DFT results

We ran PBEsol on r²SCAN geometries on interstitial Ti in RhSi [Pnma] (remark: not checked against measurements) and found that its solution energy (against bulk Ti) is 2.85 eV.
We ran r²SCAN+rVV10 on one He atom in amorphous Sc2O3 (at one cell's lowest site, centred 2.48 Å from the nearest atom of the undisturbed glass, closest contact He to Sc 2.49 Å) (remark: not checked against measurements; a learned potential made the glass) and found that its solution energy (from the free gas, negative if bound) is 0.23 eV and its zero-point correction to the solution energy is 0.05 eV.
We ran PBEsol on r²SCAN geometries on interstitial Mn in Ni3Si [Pm-3m] (remark: not checked against measurements; it pushes an atom of Ni off its site) and found that its solution energy (against bulk Mn) is 4.06 eV.
We ran optB86b-vdW on r²SCAN geometries on W incorporated on the Pd sublattice (W_Pd) in Pd2Si [P-62m, #189] (most favorable crystallographically distinct site) (remark: not checked against measurements) and found that its solution energy (against bulk W and bulk Pd) is 2.36 eV.
When Au incorporated on the Ti sublattice (Au_Ti) in Ti2CN [I4_1/amd, #141] (alloy with an ordered atomic arrangement) is calculated with optB86b-vdW on r²SCAN geometries (remark: not checked against measurements), the solution energy (against bulk Au and bulk Ti) is 8.08 eV.
When interstitial Au (Au_i) in Ti2AlC [P6_3/mmc, #194] is calculated with PBEsol on r²SCAN geometries (remark: not checked against measurements), the solution energy (against bulk Au) is 0.16 eV.
We ran HSE06 on r²SCAN geometries on an W-atom interstitial in amorphous SiCN:H film material with hydrogen concentration of 21 at.% (+1 charge state, Fermi level at the middle of the gap, averaged over supercells using the most stable site in each) (remark: not checked against measurements; the glass is a bond-switching model; the guest binds to a flaw of the glass in some cells; the glass settled further in some cells) and found that its solution energy (against a free W atom) is -5.72 eV.
When one triplet O2 molecule in amorphous CaMgSi2O6 network (lowest-energy interstitial site of one cell, centre 2.45 Å from the nearest pristine host atom, shortest nonbonded contact O···O 2.63 Å) is calculated with rev-vdW-DF2 on r²SCAN+rVV10 geometries (remark: not checked against measurements; a learned potential made the glass; the search can miss sites where the gas takes an electron or reacts), the solution energy (from the free gas, negative if bound) is 0.05 eV.
We ran r2SCAN on interstitial B in Mo3Al [Pm-3n] (most stable site, B next to 5 Mo and 2 Al, B taken from α-rhombohedral B) (remark: not checked against measurements) and found that its solution energy (without zero-point energy) is 2.49 eV.
We ran optB86b-vdW on r²SCAN geometries on Ir incorporated on the C sublattice (Ir_C) in TiC [Fm-3m, #225] (remark: not checked against measurements) and found that its solution energy (against bulk Ir and diamond) is 5.80 eV.
When W incorporated on the Mo sublattice (W_Mo) in MoC [P-6m2, #187] (chemical potentials bounded by the elemental phases or spontaneous vacancy formation, competing compounds not considered) is calculated with RPBE on r²SCAN geometries (remark: not checked against measurements), the solution energy (Mo-rich, W from bulk W) is -0.03 eV and the solution energy (C-rich, W from bulk W) is -0.40 eV.
We ran r²SCAN+rVV10 on r²SCAN geometries on a single interstitial Ir atom in a-SnO2 (-1 charge state, Fermi level at the middle of the gap, averaged over supercells using the most stable site in each) (remark: not checked against measurements; a learned potential made the glass; charge or spin leaves the guest in some cells) and found that its solution energy (against bulk Ir) is 1.93 eV and its solution energy (against a free Ir atom) is -5.65 eV.
We ran PBEsol on r²SCAN geometries on a single interstitial Mg atom in a-Ni60Nb40 (initially placed in the largest voids and relaxed, averaged over sites) (remark: not checked against measurements; a learned potential made the glass) and found that its solution energy (against bulk Mg) is 1.15 eV.
We ran PBEsol on rescaled r²SCAN geometries on S bound to the Si vacancy in Ni2Si [Pnma, #62] (Si vacancy creation plus S insertion beside 9 Ni, chemical potentials set by S2 gas and pure silicon) (remark: not checked against measurements) and found that its solution energy (without zero-point energy) is 1.07 eV and its solution energy (with zero-point energy from r2SCAN) is 1.10 eV.
When one N2 molecule in amorphous La2Si2O7 network (most stable location in one simulation box, center-to-nearest-atom distance in undisturbed glass: 1.54 Å, shortest contact: N···La 2.73 Å) is calculated with rev-vdW-DF2 on r²SCAN+rVV10 geometries (remark: not checked against measurements; a learned potential made the glass; bonds of the glass change), the solution energy (from the free gas, negative if bound) is 0.48 eV.
When Os at a substitutional site (Os_W) in W [Pm-3n, #223] (most favorable crystallographically distinct site) is calculated with optB86b-vdW on r²SCAN geometries (remark: not checked against measurements), the solution energy (against bulk Os) is -0.19 eV.
We ran r2SCAN on La incorporated on the Ti sublattice (La_Ti) in TiB2 [P6/mmm, #191] (remark: not checked against measurements; may not be converged with the cell's size) and found that its solution energy (against bulk La and bulk Ti) is 7.57 eV.
When Rh incorporated on the W sublattice (Rh_W) in WC [P-6m2, #187] (chemical potentials bounded by the elemental phases or spontaneous vacancy formation, competing compounds not considered) is calculated with PBEsol on r²SCAN geometries (remark: not checked against measurements), the solution energy (W-rich, Rh from bulk Rh) is 2.14 eV and the solution energy (C-rich, Rh from bulk Rh) is 1.65 eV.
When interstitial vanadium in Ti2AlN [P6_3/mmc, #194] is calculated with RPBE on r²SCAN geometries (remark: not checked against measurements), the solution energy (against bulk V) is 3.10 eV.
When interstitial Sb (Sb_i) in Ta5N6 [P6_3/mcm, #193] is calculated with optB86b-vdW on r²SCAN geometries (remark: not checked against measurements; it pushes an atom of Ta off its site), the solution energy (against bulk Sb) is 6.79 eV.
When an added gallium atom in amorphous SiO2 of low density (charge state 0, averaged over the lowest-energy site in each cell) is calculated with PBEsol on r²SCAN geometries (remark: not checked against measurements; the glass is a bond-switching model), the solution energy (against bulk Ga) is 2.76 eV and the solution energy (against a free Ga atom) is -0.30 eV.
We ran r²SCAN on r²SCAN+rVV10 geometries on one Ar atom in amorphous Ga2O3 network (most stable location in one simulation box, center-to-nearest-atom distance in undisturbed glass: 1.49 Å, shortest contact: Ar···O 2.67 Å) (remark: not checked against measurements; a learned potential made the glass; bonds of the glass change) and found that its solution energy (from the free gas, negative if bound) is 1.77 eV.
When Y on Si's site in Ti5Si3 [P63/mcm] (rich limits set by the pure elements or spontaneous vacancies, ignoring other compounds) is calculated with PBEsol on r²SCAN geometries (remark: not checked against measurements), the solution energy (Ti-rich, Y from bulk Y) is 3.02 eV and the solution energy (Si-rich, Y from bulk Y) is 5.25 eV.
When Ca incorporated on the Co sublattice (Ca_Co) in CoSi2 [Fm-3m, #225] (chemical potentials bounded by the elemental phases or spontaneous vacancy formation, competing compounds not considered) is calculated with optB86b-vdW on r²SCAN geometries (remark: not checked against measurements), the solution energy (Co-rich, Ca from bulk Ca) is 4.73 eV and the solution energy (Si-rich, Ca from bulk Ca) is 3.39 eV.
We ran DD-PBE0 on r²SCAN geometries on an extra Sn atom in silicon-rich hydrogenated amorphous silicon nitride (SiN:H) with 13% H (charge +2, Fermi level at mid-gap, mean over cells' lowest sites) (remark: not checked against measurements; the glass is a bond-switching model) and found that its solution energy (against a free Sn atom) is 0.04 eV.
We ran PBEsol on r²SCAN geometries on Au incorporated on the Si sublattice (Au_Si) in IrSi [Pnma, #62] (chemical potentials bounded by the elemental phases or spontaneous vacancy formation, competing compounds not considered) (remark: not checked against measurements) and found that its solution energy (Ir-rich, Au from bulk Au) is 1.86 eV and its solution energy (Si-rich, Au from bulk Au) is 3.32 eV.
When a single interstitial W atom in a-GeSe (+1 charge state, Fermi level at the middle of the gap, averaged over supercells using the most stable site in each) is calculated with DD-PBE0 on r²SCAN geometries (remark: not checked against measurements; a learned potential made the glass), the solution energy (against a free W atom) is -6.90 eV.
We ran r2SCAN on Y incorporated on the Al sublattice (Y_Al) in IrAl [Pm-3m, #221] (remark: not checked against measurements; the ideal crystal is unstable in this method) and found that its solution energy (against bulk Y and bulk Al) is 1.78 eV.
We ran PBEsol on rescaled r²SCAN geometries on O bound to the B vacancy in ZrB2 [P6/mmm, #191] (oxygen uptake from gaseous O2 at a site bordered by 1 B, counting the cost of creating the vacancy by moving one B to its elemental phase) (remark: not checked against measurements) and found that its solution energy (without zero-point energy) is 1.47 eV and its solution energy (with zero-point energy from r2SCAN) is 1.52 eV.
We ran RPBE on rescaled r²SCAN geometries on Br bound to the Ti vacancy in TiAl [P4/mmm, #123] (Br adjacent to 4 Ti and 8 Al, including the cost of creating the Ti vacancy, relative to gas-phase Br2 and pure titanium) (remark: not checked against measurements; run without spin, though r2SCAN would give the crystal moments) and found that its solution energy (without zero-point energy) is 2.38 eV and its solution energy (with zero-point energy from r2SCAN) is 2.39 eV.
We ran r2SCAN on Ru on Ag's site in Ag [Fm-3m] (remark: not checked against measurements) and found that its solution energy (against bulk Ru) is 1.90 eV.
We ran optB86b-vdW on r²SCAN geometries on In incorporated on the O sublattice (In_O) in IrO2 [P4_2/mnm, #136] (remark: not checked against measurements) and found that its solution energy (against bulk In and O2) is 6.19 eV.